Simulation summary

1. R-3m YOF(0001) on I41/amd LuPO4(100): r2SCAN+rVV10 work per unit area to separate the interface into two free surfaces 1.00 J/m2, shortest film–substrate distance 2.05 Å, interface dipole potential step ΔV -1.18 eV